Calculated properties

| Compound | Symmetry | Case | Method | Remark | Result |
|---|---|---|---|---|---|
| amorphous HfO2 with 6.7 OH/nm² | - | reaction O-H* + HfCp(NMe2)3 → O-Hf(C5H5)(NMe2)2* + HNMe2 (HfCp(NMe2)3 = (cyclopentadienyl)tris(dimethylamido)hafnium) at a full inhibitor layer of butyl(dimethylamino)dimethylsilane (bound by SiMe2(nBu)(NMe2) + H* → SiC6H15* + C2H7N; 2.5 per nm²), less one molecule per cell,, 1.19 nm² supercell, gas pressure 10 Pa | transition-state theory on HSE06-D3(BJ)//r²SCAN+rVV10 | not checked against measurements; one patch of a glass that a learned potential made; with estimated vibrations | log10 of the net rate per site in s⁻¹ at 150 °C, ignoring competing reactions -6.5; log10 of the net rate per site in s⁻¹ at 250 °C, ignoring competing reactions -6.4; log10 of the net rate per site in s⁻¹ at 350 °C, ignoring competing reactions -6.3 |
| substitutional Sn–S vacancy complex, with Sn at the W site, in freestanding monolayer 2H-WS2 | - | - | rev-vdW-DF2 | a lower bound, as the guest's own compounds aren't counted; not checked against measurements | E_form (neutral, W-rich, α-Sn reservoir) 5.76 eV; E_form (neutral, S-rich, α-Sn reservoir) 4.51 eV |
| GaInO4Zn | P2/m, #10 | O self-interstitial, no cation disorder, lowest-energy defect geometry at each charge | DFT-HSE06 | not checked against measurements | V_rel (q = 0) 10.6 Å^3; rate of change of formation energy with (001) in-plane biaxial tensile strain at charge 0 -26 meV/%; dE_f/dε (uniaxial stress ∥ [100], tensile ε > 0, q = 0) -35 meV/% |
| single gas-phase pair of neutral Ni and Zr atoms | - | unrestricted formalism, lowest electronic state obtained | scalar-relativistic MP2 | unlike r2SCAN's | net unpaired electron count at an internuclear distance of 1.6 Å 0.00 |
| β-N4Si3 | P6_3/m, #176 | Sn-on-Si substitution, chemical potentials referenced to the elemental phases | rev-vdW-DF2 with HSE06 band edges | not converged with the cell's size; not checked against measurements | ΔHf (EF = E_VBM + Eg/2) 4.52 eV; equilibrium charge state for a mid-gap Fermi level 0.00 e |
| lutetium-doped tetragonal Hf0.5Zr0.5O2 (space group P42/nmc) with Lu on 6.25% of its cation sites and compensating vacancies on 1.56% of its O sites | - | lattice-matched to the polar phase's (111) plane under 0% biaxial strain, own minimum-energy orientation, cation disorder from a single Hf15Zr15Lu2O63 SQS | DFT-PBEsol | the same calculation in r2SCAN+rVV10 missed its lab check | direction-averaged clamped-strain static permittivity 46.5; static εzz at fixed strain, z along the film normal and the fourfold axis at about 55° to z 44.6; smallest eigenvalue of the static εr tensor at zero strain change 21.2; intermediate principal low-frequency dielectric constant at constant strain, ionic plus electronic 57.9; greatest principal value of the static relative permittivity tensor at zero strain change 60.3 |
| orthorhombic Hf0.5Zr0.5O2(100) slab supported on non-crystalline SiO2 | - | O atom (bonded to 2 Hf at 1.97 to 2.64 Å and 1 Zr at 2.03 Å; 2.7 Å from the defect's centre; 3.1 Å into the orthorhombic Hf0.5Zr0.5O2 from the interface) at an O vacancy (charge 0; 5.7 Å into the orthorhombic Hf0.5Zr0.5O2 from the interface) in a stack | r²SCAN ΔSCF on HSE06 geometries | atoms' shifts narrowly missed their lab check; one small model of the interface; the alloy is an ordered stand-in | core-level O 1s binding-energy shift (relative to the mean line inside the orthorhombic Hf0.5Zr0.5O2 without the defect) -0.66 eV |
| Co segregant at the coincidence interface between Cu(111) and β-Si3N4(0001) | - | A = 0.50 nm² per solute, coincidence lattice of 9:1 surface meshes, azimuthal rotation 0°, Si3N4 strained by -0.3% and -0.3% | RPBE | the same calculation in r2SCAN missed its lab check; an idealized interface, with no sites tried inside the Si3N4; the conductor would break within itself first; the fracture surfaces are metastable; includes a transfer of charge that parted faces wouldn't have | Δ(2γ_int) per solute atom in the Rice-Wang model, solute on the Si3N4 fracture surface (negative = embrittling) 0.56 eV |
| zinc-blende AsB | - | S-on-As substitution, charge state +1, free-carrier scattering neglected, defect concentration 1 × 10²⁰ cm⁻³ | HSE06 (partly with r²SCAN force constants) + T-matrix and Boltzmann transport | the same calculation in r2SCAN missed its lab check on dopants that give free carriers | κL reduction at room temperature 83 %; defect-induced thermal resistivity at room temperature 3.1 m K/kW |
| cleavage of the Si-N bond in Si(OH)3-NH2 (Si3N4 cluster model) by aqueous F⁻ in the presence of NH4⁺ | - | 3 extra explicit H2O, [preassociated etchant] = 1 M, associative mechanism | ωB97M-V/SMD//B3LYP-D4 | this method missed its lab check | electronic energy of the entrance-channel complex relative to the separated-reactant asymptote -49.1 kJ mol⁻¹; electronic energy of TS1 (Si–F bond formation and H transfer) relative to the separated reactants -30.7 kJ mol⁻¹; electronic energy of INT (adduct) relative to infinitely separated reactants -84.9 kJ mol⁻¹; TS2 electronic energy (Si-N bond breaks, vs. free reactants) -57.9 kJ mol⁻¹; Eel(product complex) − Eel(separated reactants) -84.2 kJ mol⁻¹ |
| Sb solute occupying a host-atom site in the Σ5 (210)/[001] symmetric tilt GB of fcc Cu | - | 1 Sb atom per 0.14 nm² of GB, loaded normal to the GB at 0 K, lateral dimensions fixed, 30-site bicrystal, minimum width 3.6 Å, GB spacing 12 Å, strain relative to the clean bicrystal length, tension positive | RPBE | not fully relaxed | normal stress σn (ε = 20.25%) 7.7 GPa; normal stress σn (ε = 21%) 7.6 GPa |
| H-occupied O vacancy in amorphous Ga-Zn oxide with Ga:Zn = 1:5 | - | Zn–H–Ga bridge in charge state 0, Zn–H 1.68 Å, H–Ga 1.77 Å, min. H···O separation 2.54 Å | DFT-r2SCAN | a learned potential made the glass | H Bader charge -0.41 e |